Calculated properties

r2SCAN meta-GGA predicts that rhombohedral Y2Hf2N3 (space group R-3m) has a mass density of 9.14 g/cc, a formation energy ΔEcp relative to the most competing phases of 40 meV atom⁻¹, an atomization energy per atom of 6.72 eV atom⁻¹ and a Fermi-level density of states of 0.32 per eV per atom. r2SCAN+rVV10 gives triclinic AgIn3TeSe4 (space group P1) a mean atomic volume of 29.2 Å3/atom.